DFT results

anatase TiO2 in I41/amd, +1.5% biaxial strain in the (001) plane / GW (G0W0@PBEsol) / theoretical band gap: 3.51 eV [experimental value: unstrained TiO2 (anatase, I41/amd): band gap = 3.2 eV (bulk)]
monoclinic InAg7O4 in C2/m, (001) biaxial strain, ε = +0.75% / DFT-PBE (remark: doubtful: the average over energy may be far from the value at the Fermi level itself, and can even change the other way) / density of states within about 0.4 eV of the Fermi energy: 0.088 states/eV per atom
rhombohedral Mg2Zn3O5 in R-3m, at p = 6 GPa / DFT-r2SCAN / electron effective mass: 0.30 m_e
GeSnO2 in P4/nmm, at 8 GPa / DFT (LDA) / theoretical band gap: 0.00 eV